DFT results

| Formula | Symmetry | Case | Method | Remark | Result |
|---|---|---|---|---|---|
| ZrAu4 | I4/m | +1% biaxial strain in the (001) plane | r2SCAN | - | DOS near E_F (about ±0.2 eV) 0.349 states/eV per atom; elastic strain energy 1.107 meV atom⁻¹; avg. in-plane stress (+ = tension) 0.934 GPa |
| Mn2CrIr2CuGa2 | P-4m2 | - | LDA | doubtful | DOS near E_F (about ±0.2 eV) 0.592 states/eV per atom; spin polarization ratio near the Fermi energy 34.45 %; maximum local spin moment 2.833 μ_B |
| Ga4SbBi3 | R3m | applied [1-100]–[0001] shear of +2.25% | PBEsol | - | DOS near E_F (about ±0.2 eV) 0.085 states/eV per atom; elastic strain energy 0.971 meV atom⁻¹; shear stress σ_s 0.447 GPa |
| Co4Cu5 | I4/mmm | - | SOGGA | - | DOS near E_F (about ±0.2 eV) 0.985 states/eV per atom; spin polarization ratio near the Fermi energy -65.89 %; maximum local spin moment 1.505 μ_B |